| Crystal | Case | Method | Remark | Result |
|---|---|---|---|---|
| a-Si3N4 surface bearing 4.3 NH2 groups and 4.3 NH groups per nm² | (cyclopentadienyl)tris(dimethylamido)hafnium adsorbed on a full inhibitor layer of octylphosphonic acid (bound by OctPO3H2 + NH2* → PC8H18O3* + NH3; 4.3 per nm²), less one molecule per cell,, 1.16 nm² supercell | transition-state theory on r²SCAN+rVV10 | not checked against measurements; one patch of a glass that a learned potential made; the reference layer relaxed to a lower form; the slab has a lower form; with estimated vibrations | log10 of the first-order rate constant for molecular desorption in s⁻¹ at 150 °C 11.7 |
| native oxide of molybdenum, modeled as amorphous MoO3 with 4.1 OH per nm² | tricarbonyl(trimethylenemethane)ruthenium adsorbed on a full inhibitor layer of bis(dimethylamino)dimethylsilane (bound by SiMe2(NMe2)2 + H* → SiC4H12N* + C2H7N; 2.0 per nm²), 1.46 nm² supercell | transition-state theory on optB88-vdW//r²SCAN+rVV10 | not checked against measurements; one patch of a glass that a learned potential made; with estimated vibrations | log10 of the first-order rate constant for molecular desorption in s⁻¹ at 150 °C 9.9; log10 of the first-order rate constant for molecular desorption in s⁻¹ at 250 °C 11.4; log10 of the first-order rate constant for molecular desorption in s⁻¹ at 350 °C 12.3 |
| 2×1-reconstructed Si(100) with both atoms of each dimer terminated by one H apiece | bis(acetylacetonato)dicarbonylruthenium adsorbed, 2.36 nm² supercell | transition-state theory on HSE06-D3(BJ)//r²SCAN+rVV10 | not checked against measurements | log10 of the first-order rate constant for molecular desorption in s⁻¹ at 150 °C 11.5; log10 of the first-order rate constant for molecular desorption in s⁻¹ at 250 °C 12.9 |
| TiN (100), bare | diethylzinc adsorbed on a full inhibitor layer of butanethiol (bound by BuSH → C4H9S* + ½ H2; 5.6 per nm²), less one molecule per cell,, 1.78 nm² supercell | transition-state theory on optB88-vdW//r²SCAN+rVV10 | not checked against measurements; the reference layer relaxed to a lower form; with estimated vibrations | log10 of the first-order rate constant for molecular desorption in s⁻¹ at 150 °C 10.7; log10 of the first-order rate constant for molecular desorption in s⁻¹ at 250 °C 11.9; log10 of the first-order rate constant for molecular desorption in s⁻¹ at 350 °C 12.7 |
| OH-covered m-HfO2(-111) (terminal hydroxyls: 2.3 nm⁻², bridging hydroxyls: 2.3 nm⁻²) | bis(ethylcyclopentadienyl)ruthenium adsorbed on a full inhibitor layer of (dimethylamino)trimethylsilane (bound by SiMe3(NMe2) + H* → SiC3H9* + C2H7N; 3.1 per nm²), 1.31 nm² supercell | transition-state theory on optB88-vdW//r²SCAN+rVV10 | not checked against measurements; crowded by its periodic images; with estimated vibrations | log10 of the first-order rate constant for molecular desorption in s⁻¹ at 150 °C 9.4; log10 of the first-order rate constant for molecular desorption in s⁻¹ at 250 °C 11.1; log10 of the first-order rate constant for molecular desorption in s⁻¹ at 350 °C 12.2 |
| α-cristobalite SiO2(101) with 4.9 Si-H per nm² | methoxo(methyl)bis(methylcyclopentadienyl)hafnium adsorbed, 1.63 nm² cell | transition-state theory on ωB97M-V//r²SCAN+rVV10 | not checked against measurements | log10 of the first-order rate constant for molecular desorption in s⁻¹ at 150 °C 10.9; log10 of the first-order rate constant for molecular desorption in s⁻¹ at 250 °C 12.3 |
| bare Cu(111) surface | tricarbonyl(trimethylenemethane)ruthenium adsorbed on a full inhibitor layer of p-toluidine (bound by toluidine → C7H8N* + ½ H2; 4.0 per nm²), 1.48 nm² supercell | transition-state theory on optB88-vdW//r²SCAN+rVV10 | not checked against measurements; with estimated vibrations | log10 of the first-order rate constant for molecular desorption in s⁻¹ at 150 °C 12.2 |
| amorphous Al2O3 with 7.2 OH/nm² | MoO2Cl2 adsorbed on a full inhibitor layer of pinacolborane (bound by HBpin + H* → BC6H12O2* + H2; 2.7 per nm²), 1.11 nm² supercell | transition-state theory on rev-vdW-DF2//r²SCAN+rVV10 | not checked against measurements; one patch of a glass that a learned potential made; the slab has a lower form; with estimated vibrations | log10 of the first-order rate constant for molecular desorption in s⁻¹ at 250 °C 13.0 |